First-principles data

PET-OMAD-S (machine-learned potential) predicts that Li2TlGaSe4 (space group Aem2) has a formation energy of -0.7 eV/atom.